formula & symmetry & system & theory & remark & electron effective mass m* [mₑ] \\
\hline
GdGaO3 & R-3c & - & hybrid DFT (HSE06) & - & 0.47 \\
rhombohedral barium bismuth selenide Ba$_{3}$Bi$_{2}$Se$_{6}$ & No. 166 & - & rVV10 & - & 0.27 \\
trigonal lithium zinc bismuth fluoride LiZnBiF$_{6}$ & No. 143 & - & DFT (r2SCAN) & - & 0.73 \\
trigonal potassium hafnium nitride KHf$_{2}$N$_{3}$ & No. 164 & - & DFT-PBEsol & - & 0.53 \\
ZnHg3S3Te & Pmn21 & - & hybrid DFT (HSE06) & - & 0.07 \\
ScIn3Se6 & R3 & - & TASK & - & 0.15 \\
Ra3BaO4 & Cmmm & - & r²SCAN+D4 & doubtful & 0.50 \\
RbSnP & R3m & - & HSE12 & doubtful & 0.34 \\
cubic zinc iridium selenide ZnIr$_{2}$Se$_{4}$ & No. 227 & - & DFT-PBEsol & - & 0.24 \\
rhombohedral silver gold selenide Ag$_{3}$AuSe$_{2}$ & No. 155 & - & DFT (r2SCAN) & - & 0.41 \\
rhombohedral lithium scandium selenide LiScSe$_{2}$ & No. 166 & - & DFT (r2SCAN) & - & 0.57 \\
K4SiGeP4 & I222 & - & SCAN+rVV10 & - & 1.00 \\
tetragonal gallium aluminum nitride Ga$_{4}$AlN$_{5}$ & No. 82 & - & DFT (LDA) & - & 0.21 \\
trigonal RbAlGeBr$_{6}$ & No. 149 & - & DFT-PBEsol & - & 0.64 \\
monoclinic ordered Ba$_{0.5}$Sr$_{0.5}$N$_3$Cl & Pm & - & LAK & - & 1.08 \\
triclinic Tl$_{4}$H$_{4}$TeSe$_{3}$ & No. 1 & - & rVV10 & doubtful & 0.25 \\
rhombohedral calcium lanthanum tin oxide CaLa$_{2}$SnO$_{6}$ & No. 146 & - & PBEsol+D3(BJ) & - & 0.60 \\
tetragonal Hg$_{2}$GeTe$_{4}$ & No. 121 & - & HLE17 & - & 0.13 \\
rhombohedral Ag$_{3}$VSSe$_{3}$ & No. 160 & - & r²SCAN+rVV10 & doubtful & 4.10 \\
rhombohedral PtN$_{2}$O$_{2}$ & No. 166 & - & rVV10 & doubtful: it relaxed to a cell whose proportions differ from the given one's by over 8% & 3.71 \\
orthorhombic BaTeI & No. 71 & - & PBEsol+D3 & - & 0.41 \\
rhombohedral magnesium zinc oxide MgZnO$_{2}$ & No. 160 & (0001) biaxial strain, ε = +1% & GLLB-SC & - & 0.33 \\
monoclinic Ba$_{2}$Bi$_{2}$O$_{2}$Se$_{3}$ & No. 12 & - & DFT (r2SCAN) & doubtful & 0.38 \\
monoclinic Al$_{2}$Ga$_{2}$S$_{5}$Se & No. 5 & - & DFT-PBEsol & - & 0.43 \\
monoclinic lithium silver gold fluoride Li$_{3}$Ag$_{2}$AuF$_{6}$ & No. 12 & - & DFT (r2SCAN) & - & 1.20 \\
rhombohedral LiGeP & No. 160 & - & hybrid DFT (HSE06) & - & 0.28 \\
AgYSSe & R3m & - & HISS & - & 0.81 \\
monoclinic Ba$_{3}$Ca$_{3}$Se$_{5}$S & No. 8 & - & hybrid DFT (HSE06) & doubtful & 0.40 \\
hexagonal LiZrNO & No. 187 & - & TASK & - & 0.49 \\
trigonal Pb$_{2}$SnS$_{2}$Te & No. 156 & - & DFT (r2SCAN) & - & 0.15 \\
hexagonal sodium zinc antimonide NaZnSb & No. 194 & - & DFT-PBEsol & - & 0.07 \\
rhombohedral TlCd$_{2}$BO$_{3}$BrCl & No. 146 & - & DFT (r2SCAN) & - & 0.76 \\